Simulation summary

[HSE06-D3(BJ)//r²SCAN+rVV10 with a CCSD(T) cluster correction] hydrogen-passivated Si₀.₅Ge₀.₅(100)-2×1 surface with a single H bonded to every dimer atom, etch step (*Ge)(*Si)Si(OH)2 + H2O(g) → (*Ge)Si(OH)3 + *SiH (H2O breaking the Si-Si back bond; once the site has reacted with 1 H2O), at the Si that starts bonded to O at 1.64, O at 1.65, Si at 2.36 and Ge at 2.41 Å, whose 2.36 Å bond breaks, 1.22 nm² cell (remark: not checked against measurements; one random arrangement of the alloy): reactant adsorption energy (negative if bound) = -0.43 eV, energy of the product state with respect to the non-interacting reactants = -0.94 eV
[r2SCAN] anatase (titanium dioxide), substitutional iron impurity at the titanium site, minimum-energy configuration at every charge state (remark: not checked against measurements): acceptor level (0/−) above E_v = 1.02 eV, pressure coefficient of the energy separation from the VBM up to the (0/-1) level = 18 meV/GPa, d(E_C − E_T)/dp, 0/-1 level = -21 meV/GPa
[LDA] (Sc, Ta) co-doped SrTiO₃ perovskite (1 Sc and 1 Ta on Ti sites per 4 f.u.), stress-free P1 cell, most stable ordering found, pseudocubic frame with a ≤ b ≤ c (remark: the same calculation in r2SCAN+rVV10 missed its lab check; functionals disagree on how polar it is; the cell is polar, so this may be a frozen ferroelectric's response; omits the quantum motion that keeps real SrTiO3 non-polar): a-axis soft-mode frequency = 73 cm-1, b-axis soft-mode frequency = 33 cm-1, soft-mode wavenumber along c = 117 cm-1, fractional soft-mode contribution to ε_ion along a = 0.75, Δε_soft/ε_ion along b = 0.21, Δε_soft/ε_ion along c = 0.35
[PBEsol] cubic cobalt disilicide (CoSi₂) (space group Fm3̄m), substitutional titanium impurity at the silicon site (remark: not checked against measurements): relative formation energy of Ti (most stable site = 0) under extreme Co-rich conditions, at which a native defect forms at no energy cost = 0.81 eV, relative formation energy of Ti (most stable site = 0) under extreme Si-rich conditions, at which a native defect forms at no energy cost = 1.24 eV, formation energy relative to the most stable Ti site, at the midpoint of the chemical potential range = 1.02 eV
[LAK on r²SCAN geometries] a-InZnO (In:Zn = 1:2), Zn atom (bonded to 4 O; 3.58 Å from the defect) at interstitial H (charge +1; as a hydroxyl; nearest metals Zn at 2.5 Å, Zn at 2.6 Å, In at 2.6 Å, In at 2.6 Å and Zn at 2.8 Å) (remark: such values missed their lab check; a learned potential made the glass): nuclear quadrupole coupling constant C_Q of ⁶⁷Zn = 19.6 MHz
[scalar-relativistic Hartree-Fock] an isolated pair of neutral Pt and Hg atoms, lowest electronic state found, relative to the separate atoms (remark: not checked against measurements): pair interaction energy at an interatomic distance of 0.45 Å = 8162.9 eV, pair interaction energy at an interatomic distance of 0.5 Å = 5654.4 eV, pair interaction energy at an interatomic distance of 0.6 Å = 2937.9 eV, pair interaction energy at an interatomic distance of 0.7 Å = 1646.2 eV, pair interaction energy at an interatomic distance of 0.8 Å = 962.7 eV, pair interaction energy at an interatomic distance of 0.9 Å = 582.4 eV
[rev-vdW-DF2] adsorbed CH₃CH₂CH₂ on Sc–Si-terminated ScSi(010) (lattice constants ordered c < a < b) (remark: the program warned about an electronic state): minimum bond length from adsorbed-species carbon to surface scandium = 2.33 Å, minimum bond length from adsorbed-species hydrogen to surface scandium = 2.27 Å, longest carbon-carbon bond length in the adsorbate = 1.53 Å
[ωB97X-D3(BJ)] gas-phase abstraction Ru(EtCp)(dmpd) + H → Ru(cyclo[C(CHCH3)CHCHCHCH])(dmpd) + H2, dmpd: 2,4-dimethylpentadienyl: length of the reacting C–H bond in the first reactant = 1.10 Å, C–H Mayer bond order in the first reactant (reacting bond) = 0.94, Hirshfeld charge of Ru in the first reactant = 0.34 e, Hirshfeld atomic charge of the carbon at the reaction centre in the first reactant = -0.07 e
[r²SCAN+rVV10] lone Rh atom on a substrate-free pristine 1H-MoTe₂ single layer, in its adsorbed configuration (remark: this method missed its lab check): distance from the sheet's mid-plane = 2.91 Å
[r2SCAN] wurtzite AlN co-doped with Zn (16.7% of cation sites) and Si (16.7% of cation sites), (0001) film, +3% biaxial strain, one Al₃₂Zn₈Si₈N₄₈ SQS (remark: not checked against measurements): c-axis longitudinal speed of sound under open-circuit conditions = 9.71 km/s
[HSE06 ΔSCF] GaN(0001) with an overlayer of Al₂SiO₅, O atom (bonded to 1 Si at 1.66 Å and 1 Al at 1.71 Å with an angle of 145°; 1.2 Å into the amorphous Al2SiO5 from the interface at the N face (000-1) of GaN) in a stack (remark: atoms' shifts narrowly missed their lab check; one small model of the interface): O 1s core-level shift with respect to the mean binding energy in the a-Al₂SiO₅ interior = -0.81 eV
[DD-RSH-CAM] bixbyite indium oxide (space group Ia3̄), substitutional copper impurity at the indium site, lattice site of multiplicity 8 and Wyckoff letter a, bonded to 6 O, bond lengths averaging 2.18 Å (remark: this charge state isn't settled): shortest Cu–O separation, defect charge -1 = 2.07 Å, off-centre displacement of the Cu atom at charge -1 = 0.00 Å